Q: What does HSE06 on r2SCAN geometries give for an O atom (bonded to 1 In, 1 Ga and 1 Zn; 2.97 Å from the defect) at an O vacancy holding two H (charge 0; as two H on metals; the missing O was bonded to 2 In and 2 Zn; nearest metals Zn at 2.1 Å, In at 2.2 Å, Zn at 2.6 Å, In at 3.2 Å and Ga at 3.4 Å) in amorphous InGaZnO₄ with a low mass density of 5.24 g cm⁻³ (remark: such values missed their lab check; a learned potential made the glass; includes a lasting rearrangement of the glass)?
A: The ¹⁷O quadrupolar coupling constant C_Q is 5.97 MHz.